{"formula": "a-Ga-Zn-O (cation ratio Ga:Zn = 1:2)", "case": "O atom (bonded to 1 Ga and 3 Zn at 1.89 to 2.09 Å) (the highest in coupling of 3 such), pristine structure from quench run 5", "xc": "LAK on r2SCAN geometries", "remark": "such values missed their lab check; a learned potential made the glass", "oxygen-17 quadrupolar coupling C_Q [MHz]": 2.90}
{"formula": "a-Ga-Zn-O (cation ratio Ga:Zn = 2:1)", "case": "O atom (bonded to 2 Ga and 2 Zn; 2.65 Å from the defect) at interstitial H (charge -1; as H on metal; nearest metals Ga at 1.6 Å, Zn at 1.9 Å, Ga at 3.0 Å, Ga at 3.3 Å and Ga at 3.6 Å)", "xc": "DFT-r2SCAN", "remark": "such values missed their lab check; a learned potential made the glass; usually not the lowest form at this charge; includes a lasting rearrangement of the glass; the sign means little, as η is near 1", "oxygen-17 quadrupolar coupling C_Q [MHz]": 1.72, "asymmetry η_Q of the quadrupole coupling tensor": 0.97}
{"formula": "amorphous 2:3:1 indium-gallium-zinc oxide", "case": "O atom (bonded to 2 In and 1 Ga; 2.56 Å from the defect) at interstitial H (charge +1; as a hydroxyl; nearest metals In at 2.5 Å, In at 2.6 Å, In at 2.8 Å, In at 2.9 Å and Ga at 3.1 Å)", "xc": "LAK on r2SCAN geometries", "remark": "such values missed their lab check; a learned potential made the glass", "oxygen-17 quadrupolar coupling C_Q [MHz]": 5.99}
{"formula": "amorphous 2:1:2 indium-gallium-zinc oxide", "case": "O atom (bonded to 1 In, 1 Ga and 2 Zn; 3.73 Å from the defect) at an O vacancy with one H 3.5 Å away (charge -1; as H on metal; the missing O was bonded to 1 In, 1 Ga and 1 Zn; the metals nearest to the vacant site are Zn at 1.7 Å, In at 1.9 Å, In at 2.4 Å, Zn at 3.3 Å and In at 3.4 Å)", "xc": "HSE06 on r2SCAN geometries", "remark": "such values missed their lab check; a learned potential made the glass; it may ionize in a larger cell; metals trap two of the electrons, and in HSE06 such forms are almost never as stable as charge +1", "oxygen-17 quadrupolar coupling C_Q [MHz]": 0.90}
{"formula": "a-Ga-Zn-O (cation ratio Ga:Zn = 1:5)", "case": "O atom (bonded to 1 Ga and 3 Zn; 2.95 Å from the defect) at an O vacancy (charge +2; the missing O was bonded to 1 Ga and 3 Zn; nearest metals Zn at 2.3 Å, Zn at 2.4 Å, Zn at 2.5 Å, Ga at 3.1 Å and Zn at 3.4 Å)", "xc": "DFT-r2SCAN", "remark": "such values missed their lab check; a learned potential made the glass; includes a lasting rearrangement of the glass", "oxygen-17 quadrupolar coupling C_Q [MHz]": 4.34, "asymmetry η_Q of the quadrupole coupling tensor": 0.73}
{"formula": "amorphous 4:1:1 indium-gallium-zinc oxide", "case": "O atom (bonded to 2 In and 2 Zn; to 2 In and 1 Zn without the defect; 3.65 Å from the defect) at an O vacancy with one H 3.7 Å away (charge -1; as H on metal; the missing O was bonded to 4 In; the metals nearest to the vacant site are Ga at 1.7 Å, In at 1.7 Å, In at 1.8 Å, In at 3.2 Å and Zn at 3.6 Å)", "xc": "DFT-r2SCAN", "remark": "such values missed their lab check; a learned potential made the glass; it may ionize in a larger cell; metals trap two of the electrons, and in HSE06 such forms are almost never as stable as charge +1", "oxygen-17 quadrupolar coupling C_Q [MHz]": 4.24, "asymmetry η_Q of the quadrupole coupling tensor": 0.41}
{"formula": "a-In-Zn-O (cation ratio In:Zn = 1:2)", "case": "O atom (bonded to 1 In and 3 Zn at 1.98 to 2.17 Å), pristine structure from quench run 7", "xc": "LAK on r2SCAN geometries", "remark": "such values missed their lab check; a learned potential made the glass; the sign means little, as η is near 1", "oxygen-17 quadrupolar coupling C_Q [MHz]": -2.86}
{"formula": "amorphous 1:4:1 indium-gallium-zinc oxide", "case": "O atom (bonded to 3 Ga at 1.90 to 1.92 Å), pristine structure from quench run 6", "xc": "r2SCAN with semicore states", "remark": "such values missed their lab check; a learned potential made the glass", "oxygen-17 quadrupolar coupling C_Q [MHz]": 6.01}
{"formula": "a-Ga-Zn-O (cation ratio Ga:Zn = 1:1)", "case": "O atom (bonded to 3 Ga and 1 Zn; to 2 Ga and 1 Zn without the defect; 3.54 Å from the defect) at an O vacancy holding one H (charge -1; as H on metal; the missing O was bonded to 1 Ga and 3 Zn; nearest metals Zn at 1.7 Å, Zn at 1.9 Å, Ga at 2.2 Å, Zn at 2.6 Å and Ga at 3.2 Å)", "xc": "DFT-r2SCAN", "remark": "such values missed their lab check; a learned potential made the glass; metals trap two of the electrons", "oxygen-17 quadrupolar coupling C_Q [MHz]": 2.87, "asymmetry η_Q of the quadrupole coupling tensor": 0.43}
{"formula": "a-In-Zn-O (cation ratio In:Zn = 1:1)", "case": "O atom (bonded to 3 In and 1 Zn; 2.61 Å from the defect) at an O vacancy holding one H (charge -1; as H on metal; the missing O was bonded to 1 In and 3 Zn; nearest metals Zn at 2.2 Å, Zn at 2.2 Å, Zn at 2.2 Å, In at 2.3 Å and Zn at 2.7 Å)", "xc": "HSE06 on r2SCAN geometries", "remark": "such values missed their lab check; a learned potential made the glass; it may ionize in a larger cell; metals trap two of the electrons, and in HSE06 such forms are almost never as stable as charge +1", "oxygen-17 quadrupolar coupling C_Q [MHz]": 3.59}
{"formula": "amorphous In-Ga oxide (In:Ga = 1:2)", "case": "O atom (bonded to 3 Ga at 1.85 to 1.93 Å), defect-free, quenched sample 5", "xc": "r2SCAN with semicore states", "remark": "such values missed their lab check; a learned potential made the glass", "oxygen-17 quadrupolar coupling C_Q [MHz]": 4.21}
{"formula": "amorphous Ga-Zn oxide (Ga:Zn = 5:1)", "case": "O atom (bonded to 3 Ga; 3.24 Å from the defect) at an O vacancy with one H 2.1 Å away (charge -1; as H on metal; the missing O was bonded to 3 Ga; the metals nearest to the vacant site are Ga at 1.5 Å, Ga at 1.6 Å, Ga at 2.1 Å, Ga at 3.2 Å and Zn at 3.3 Å)", "xc": "DFT-r2SCAN", "remark": "such values missed their lab check; a learned potential made the glass; metals trap two of the electrons", "oxygen-17 quadrupolar coupling C_Q [MHz]": 5.38, "asymmetry η_Q of the quadrupole coupling tensor": 0.41}
{"formula": "non-crystalline InGaZnO4", "case": "O atom (bonded to 1 In and 3 Zn; 3.23 Å from the defect) at an O vacancy with one H 2.3 Å away (charge -1; as H on metal; the missing O was bonded to 1 In and 2 Ga; the metals nearest to the vacant site are Ga at 1.5 Å, Zn at 1.6 Å, Zn at 2.3 Å, Ga at 2.5 Å and Ga at 3.0 Å)", "xc": "HSE06 on r2SCAN geometries", "remark": "such values missed their lab check; a learned potential made the glass; metals trap two of the electrons, and in HSE06 such forms are almost never as stable as charge +1", "oxygen-17 quadrupolar coupling C_Q [MHz]": -1.83}
{"formula": "amorphous Ga2O3", "case": "O atom (bonded to 3 Ga; 2.71 Å from the defect) (the lower in coupling of 2 such) at interstitial H (charge -1; as H on metal; nearest metals Ga at 1.6 Å, Ga at 2.3 Å, Ga at 3.0 Å, Ga at 3.1 Å and Ga at 3.2 Å)", "xc": "LAK on r2SCAN geometries", "remark": "such values missed their lab check; a learned potential made the glass; usually not the lowest form at this charge", "oxygen-17 quadrupolar coupling C_Q [MHz]": 4.57}
{"formula": "a-In-Ga-O (cation ratio In:Ga = 2:1)", "case": "O atom (bonded to 3 Ga; 2.50 Å from the defect) at an O vacancy holding one H (charge -1; as H on metal; the missing O was bonded to 2 In and 1 Ga; nearest metals Ga at 1.6 Å, In at 1.9 Å, In at 2.4 Å, In at 3.1 Å and Ga at 3.1 Å)", "xc": "DFT-r2SCAN", "remark": "such values missed their lab check; a learned potential made the glass; metals trap two of the electrons, and in HSE06 such forms are almost never as stable as charge +1", "oxygen-17 quadrupolar coupling C_Q [MHz]": 5.62, "asymmetry η_Q of the quadrupole coupling tensor": 0.65}
{"formula": "a-In-Zn-O (cation ratio In:Zn = 2:1)", "case": "O atom (neighbours Zn at 1.92 Å (which has 3 O), Zn at 1.98 Å (4 O), In at 2.11 Å (5 O), In at 2.57 Å (5 O); 2.47 Å from the defect) at interstitial H (charge -1; as H on metal; nearest metals In at 1.7 Å, Zn at 1.8 Å, In at 2.1 Å, In at 3.3 Å and In at 3.4 Å)", "xc": "HSE06 on r2SCAN geometries", "remark": "such values missed their lab check; a learned potential made the glass; usually not the lowest form at this charge", "oxygen-17 quadrupolar coupling C_Q [MHz]": 4.10, "asymmetry η_Q of the quadrupole coupling tensor": 0.42}
{"formula": "amorphous 3:1:1 indium-gallium-zinc oxide", "case": "O atom (bonded to 3 In at 2.08 to 2.18 Å), pristine structure from quench run 7", "xc": "r2SCAN with semicore states", "remark": "such values missed their lab check; a learned potential made the glass", "oxygen-17 quadrupolar coupling C_Q [MHz]": 4.66}
{"formula": "amorphous In2O3", "case": "O atom (bonded to 4 In at 2.18 to 2.38 Å), defect-free, quenched sample 5", "xc": "r2SCAN with semicore states", "remark": "such values missed their lab check; a learned potential made the glass", "oxygen-17 quadrupolar coupling C_Q [MHz]": 3.97}
{"formula": "amorphous In-Ga-Zn oxide (In:Ga:Zn = 2:1:3)", "case": "O atom (bonded to 2 In, 1 Ga and 1 Zn at 1.87 to 2.39 Å), defect-free, quenched sample 3", "xc": "LAK on r2SCAN geometries", "remark": "such values missed their lab check; a learned potential made the glass", "oxygen-17 quadrupolar coupling C_Q [MHz]": 2.72}
{"formula": "a-In-Ga-O (cation ratio In:Ga = 3:1)", "case": "O atom (bonded to 4 In; 2.71 Å from the defect) at interstitial H (charge +1; as a hydroxyl; nearest metals In at 2.4 Å, In at 2.4 Å, In at 2.8 Å, In at 2.9 Å and In at 2.9 Å)", "xc": "DFT-r2SCAN", "remark": "such values missed their lab check; a learned potential made the glass", "oxygen-17 quadrupolar coupling C_Q [MHz]": 1.52, "asymmetry η_Q of the quadrupole coupling tensor": 0.18}
{"formula": "amorphous 1:1:2 indium-gallium-zinc oxide", "case": "O atom (bonded to 2 Ga and 1 Zn; 3.10 Å from the defect) at an O vacancy (charge +2; the missing O was bonded to 2 Ga and 1 Zn; nearest metals Zn at 2.6 Å, Ga at 2.9 Å, Ga at 3.0 Å, Zn at 3.1 Å and Zn at 3.2 Å)", "xc": "DFT-r2SCAN", "remark": "such values missed their lab check; a learned potential made the glass; includes a lasting rearrangement of the glass", "oxygen-17 quadrupolar coupling C_Q [MHz]": 3.95, "asymmetry η_Q of the quadrupole coupling tensor": 0.44}
{"formula": "amorphous 4:2:3 indium-gallium-zinc oxide", "case": "O atom (bonded to 2 In and 1 Ga; 3.14 Å from the defect) at an O vacancy with one H 3.7 Å away (charge -1; as H on metal; the missing O was bonded to 1 In, 1 Ga and 2 Zn; the metals nearest to the vacant site are Zn at 1.6 Å, In at 2.0 Å, In at 2.2 Å, Zn at 2.3 Å and Ga at 3.0 Å)", "xc": "HSE06 on r2SCAN geometries", "remark": "such values missed their lab check; a learned potential made the glass; it may ionize in a larger cell; metals trap two of the electrons, and in HSE06 such forms are almost never as stable as charge +1", "oxygen-17 quadrupolar coupling C_Q [MHz]": 6.07}
{"formula": "a-In-Zn-O (cation ratio In:Zn = 1:3)", "case": "O atom (bonded to 4 Zn; 3.06 Å from the defect) at interstitial H (charge -1; as H on metal; nearest metals Zn at 1.6 Å, Zn at 1.7 Å, Zn at 2.0 Å, Zn at 2.6 Å and Zn at 3.4 Å)", "xc": "LAK on r2SCAN geometries", "remark": "such values missed their lab check; a learned potential made the glass; usually not the lowest form at this charge", "oxygen-17 quadrupolar coupling C_Q [MHz]": 2.61}
{"formula": "amorphous 5:1:6 indium-gallium-zinc oxide", "case": "O atom (bonded to 4 Zn; 2.63 Å from the defect) at interstitial H (charge -1; as H on metal; nearest metals Zn at 1.7 Å, Zn at 1.9 Å, In at 2.3 Å, Zn at 2.5 Å and Zn at 3.1 Å)", "xc": "HSE06 on r2SCAN geometries", "remark": "such values missed their lab check; a learned potential made the glass; usually not the lowest form at this charge; includes a lasting rearrangement of the glass", "oxygen-17 quadrupolar coupling C_Q [MHz]": 1.91}
{"formula": "amorphous In-Ga-Zn oxide (In:Ga:Zn = 3:2:1)", "case": "O atom (bonded to 1 In, 1 Ga and 1 Zn; 3.98 Å from the defect) at an O vacancy (charge 0; the missing O was bonded to 2 In, 1 Ga and 1 Zn; nearest metals Zn at 1.5 Å, Ga at 1.7 Å, In at 2.2 Å, In at 2.7 Å and In at 3.2 Å)", "xc": "DFT-r2SCAN", "remark": "such values missed their lab check; a learned potential made the glass", "oxygen-17 quadrupolar coupling C_Q [MHz]": 6.66, "asymmetry η_Q of the quadrupole coupling tensor": 0.53}
{"formula": "a-In-Ga-O (cation ratio In:Ga = 1:5)", "case": "O atom (bonded to 2 Ga; 3.91 Å from the defect) at an O vacancy holding one H (charge -1; as H on metal; the missing O was bonded to 1 In and 2 Ga; nearest metals Ga at 1.3 Å, Ga at 1.8 Å, In at 2.4 Å, Ga at 3.1 Å and Ga at 3.6 Å)", "xc": "LAK on r2SCAN geometries", "remark": "such values missed their lab check; a learned potential made the glass; the structure isn't a minimum in HSE06; it may ionize in a larger cell; metals trap two of the electrons, and in HSE06 such forms are almost never as stable as charge +1", "oxygen-17 quadrupolar coupling C_Q [MHz]": 5.00}
{"formula": "amorphous 2:1:1 indium-gallium-zinc oxide", "case": "O atom (bonded to 1 In, 1 Ga and 2 Zn; 3.90 Å from the defect) at interstitial H (charge -1; as a hydroxyl; nearest metals Zn at 2.6 Å, Ga at 2.7 Å, In at 2.7 Å, In at 2.7 Å and Zn at 3.1 Å)", "xc": "DFT-r2SCAN", "remark": "such values missed their lab check; a learned potential made the glass; it may ionize in a larger cell; metals trap two of the electrons, and in HSE06 such forms are almost never as stable as charge +1; the sign means little, as η is near 1", "oxygen-17 quadrupolar coupling C_Q [MHz]": 3.46, "asymmetry η_Q of the quadrupole coupling tensor": 0.91}
{"formula": "amorphous 1:2:1 indium-gallium-zinc oxide", "case": "O atom (of a hydroxyl; neighbours Ga at 1.87 Å (which has 4 O), Zn at 2.28 Å (3 O), In at 2.41 Å (6 O); H at 0.973 Å; 0.97 Å from the defect) at interstitial H (charge -1; as a hydroxyl; nearest metals Zn at 2.2 Å, Ga at 2.2 Å, In at 2.7 Å, Zn at 2.8 Å and Ga at 3.1 Å)", "xc": "HSE06 on r2SCAN geometries", "remark": "such values missed their lab check; a learned potential made the glass; metals trap two of the electrons, and in HSE06 such forms are almost never as stable as charge +1; the sign means little, as η is near 1", "oxygen-17 quadrupolar coupling C_Q [MHz]": 6.24, "asymmetry η_Q of the quadrupole coupling tensor": 0.80}
{"formula": "amorphous 10:1:1 indium-gallium-zinc oxide", "case": "O atom (bonded to 3 In; 2.62 Å from the defect) at an O vacancy (charge +2; the missing O was bonded to 2 In and 1 Zn; nearest metals Zn at 2.2 Å, In at 2.3 Å, In at 2.9 Å, Ga at 3.0 Å and In at 3.6 Å)", "xc": "LAK on r2SCAN geometries", "remark": "such values missed their lab check; a learned potential made the glass", "oxygen-17 quadrupolar coupling C_Q [MHz]": -4.53}